{"formula": "clean InP(110)", "case": "reaction SiH4(g) → SiH3* + H* (dissociative adsorption; SiH3 goes to the P atom and H to the In atom) at two top atoms that surface each other across a trough (bare In and bare P), 1.47 nm² cell", "xc": "r2SCAN+rVV10", "remark": "charges from the smooth valence density", "Bader charge of the reacting In atom at the transition state [e]": 0.94, "Bader charge of the reacting P atom at the transition state [e]": -1.10, "Bader charge of the reacting Si atom at the transition state [e]": 2.43, "Bader charge of the reacting H atom at the transition state [e]": -0.43}
{"formula": "hydroxylated wz-ZnO(0001) with 5.6 bridging OH per nm²", "case": "reaction O-InMe2* + H2O → O-InMe(OH)* + CH4 (co-reactant's ligand exchange; following O-H* + InMe3 → O-InMe2* + CH4; the grafted In is bonded to one O and one OH of the surface), 1.08 nm² supercell", "xc": "r2SCAN+rVV10", "remark": "the polar slab has an unscreened field", "Bader charge of the reacting In atom at the transition state [e]": 1.60, "Bader charge of the reacting C atom at the transition state [e]": -0.41, "Bader charge of the reacting O atom at the transition state [e]": -1.25, "Bader charge of the reacting H atom at the transition state [e]": 0.42}
{"formula": "bare bixbyite In2O3(111)", "case": "etch step CHF3(g) → CHF2 (on 1 O) + F (on 2 In) (CHF3 breaking its C-F bond), 1.78 nm² cell", "xc": "r2SCAN+rVV10", "remark": "charges from the smooth valence density", "Bader charge of the reacting In atom at the transition state [e]": 1.97, "Bader charge of the reacting O atom at the transition state [e]": -1.20, "Bader charge of the reacting C atom at the transition state [e]": 1.56, "Bader charge of the reacting F atom at the transition state [e]": -0.75}
{"formula": "clean Mo(110)", "case": "reaction InCp → In* + C5H5* (InCp = (cyclopentadienyl)indium), surface cell area 1.12 nm²", "xc": "r2SCAN+rVV10", "Bader charge of the reacting In atom at the transition state [e]": 0.14}
{"formula": "InAs(110) surface, no adsorbates or surface termination groups", "case": "reaction SiMe3(NMe2) → SiMe3* + NMe2* (dissociative adsorption), 1.57 nm² supercell", "xc": "r2SCAN+rVV10", "Bader charge of the reacting In atom at the transition state [e]": 0.95, "Bader charge of the reacting As atom at the transition state [e]": -0.88, "Bader charge of the reacting Si atom at the transition state [e]": 2.68, "Bader charge of the reacting N atom at the transition state [e]": -1.25}